{"formula": "Rh3CuAl4", "sg": "Pmmm", "case": "neutral Rh-on-Al antisite (next to 8 Rh), 32-atom cell", "xc": "LDA", "density of states within about 0.4 eV of the Fermi level [states/eV per atom]": 0.456}
{"formula": "Zr2Ir2CoNiAl2", "sg": "P-4m2", "case": "neutral cobalt vacancy (VCo), calculated in a cell of 32 atoms", "xc": "r2SCAN", "density of states within about 0.4 eV of the Fermi level [states/eV per atom]": 0.461, "spin polarisation near the Fermi level [%]": 21.16, "largest spin moment on one atom [μB]": 1.476}
{"formula": "Sc2AsTe", "sg": "R-3m", "xc": "HISS", "density of states within about 0.4 eV of the Fermi level [states/eV per atom]": 0.354}
{"formula": "Ta2RuCoSi2", "sg": "R-3m", "case": "neutral hydrogen in an interstitial position (H_i), calculated in a cell of 24 atoms", "xc": "r2SCAN", "density of states within about 0.4 eV of the Fermi level [states/eV per atom]": 0.578}
{"formula": "Ti7Co3", "sg": "P63mc", "case": "neutral titanium vacancy (VTi) (site 2 of 3), calculated in a cell of 40 atoms", "xc": "PBEsol", "density of states within about 0.4 eV of the Fermi level [states/eV per atom]": 1.253}
{"formula": "Mg6InGa5", "sg": "C2/m", "xc": "PBEsol", "density of states within about 0.4 eV of the Fermi level [states/eV per atom]": 0.344}
{"formula": "Sc3PdAg2", "sg": "P4/mmm", "case": "neutral palladium vacancy (VPd), calculated in a cell of 24 atoms", "xc": "revTPSS", "density of states within about 0.4 eV of the Fermi level [states/eV per atom]": 0.951}
{"formula": "Y2IrIn", "sg": "P4/mmm", "case": "cadmium substituting for indium (CdIn), on 1 of 8 sublattice sites", "xc": "PBEsol", "density of states within about 0.4 eV of the Fermi level [states/eV per atom]": 0.584}
{"formula": "tantalum disulphide", "sg": "R-3m", "xc": "HSE06+D3(BJ)", "density of states within about 0.4 eV of the Fermi level [states/eV per atom]": 0.350}
{"formula": "Ag2CuSn", "sg": "Pm", "case": "gold substituting for copper (AuCu) (next to 6 Ag, 2 Cu and 4 Sn), x_Au = 25%", "xc": "r2SCAN+D3(BJ)", "remark": "doubtful", "density of states within about 0.4 eV of the Fermi level [states/eV per atom]": 0.245}
{"formula": "PtAg3", "sg": "Pm-3m", "xc": "r2SCAN+rVV10", "density of states within about 0.4 eV of the Fermi level [states/eV per atom]": 0.295}
{"formula": "LaYPo2", "sg": "P4/mmm", "xc": "PBEsol", "density of states within about 0.4 eV of the Fermi level [states/eV per atom]": 0.719, "highest zone-centre vibration of the computed cell [cm⁻¹]": 147.8}
{"formula": "Hf2MnIr", "sg": "Fm-3m", "case": "neutral manganese vacancy (VMn), calculated in a cell of 32 atoms", "xc": "HISS", "density of states within about 0.4 eV of the Fermi level [states/eV per atom]": 0.163}
{"formula": "Sc8C3Se3O", "sg": "R-3m", "case": "neutral Sc interstitial, 30-atom cell", "xc": "PBEsol", "density of states within about 0.4 eV of the Fermi level [states/eV per atom]": 0.431}
{"formula": "TiCo", "sg": "Pm-3m", "xc": "PBEsol", "density of states within about 0.4 eV of the Fermi level [states/eV per atom]": 1.133, "spin polarisation near the Fermi level [%]": 11.90, "largest spin moment on one atom [μB]": 0.768}
{"formula": "YPd4P2", "sg": "C2/m", "xc": "HISS", "density of states within about 0.4 eV of the Fermi level [states/eV per atom]": 0.264}
{"formula": "YbCuSb", "sg": "P63/mmc", "xc": "r2SCAN", "remark": "doubtful", "density of states within about 0.4 eV of the Fermi level [states/eV per atom]": 4.264}
{"formula": "beta-zirconium monosilicide", "xc": "r2SCAN+rVV10", "density of states within about 0.4 eV of the Fermi level [states/eV per atom]": 0.317}
{"formula": "BaGaP2O8", "sg": "P-3", "case": "carbon substituting for phosphorus (CP), on 1 of 6 sublattice sites", "xc": "HSE06", "density of states within about 0.4 eV of the Fermi level [states/eV per atom]": 0.363}
{"formula": "Sn6GeSi5", "sg": "Pm", "case": "antimony substituting for tin (SbSn) (site 3 of 6), on 1 of 12 sublattice sites", "xc": "SCAN+rVV10", "density of states within about 0.4 eV of the Fermi level [states/eV per atom]": 0.212}
{"formula": "V6MoAl", "sg": "Pm-3", "case": "Ge substituting for Al, 1 in 4", "xc": "r2SCAN+D3(BJ)-ATM", "density of states within about 0.4 eV of the Fermi level [states/eV per atom]": 0.952}
{"formula": "Ti2GeN", "sg": "P63/mmc", "xc": "PBEsol", "density of states within about 0.4 eV of the Fermi level [states/eV per atom]": 0.512, "shear modulus (Hill average) [GPa]": 97.22, "Young's modulus (Hill average) [GPa]": 247.4, "elastic constant C11 [GPa]": 273.6, "elastic constant C12 [GPa]": 123.5, "elastic constant C13 [GPa]": 130.9}
{"formula": "ScTiSi", "sg": "P4/nmm", "case": "vanadium substituting for titanium, on 1 of 8 sublattice sites", "xc": "r2SCAN", "density of states within about 0.4 eV of the Fermi level [states/eV per atom]": 0.798}
{"formula": "Ba3Sr2Al5Sn", "sg": "P-6m2", "case": "Hg substituting for Al (4-fold site), 1 in 20", "xc": "HSE06", "density of states within about 0.4 eV of the Fermi level [states/eV per atom]": 0.331}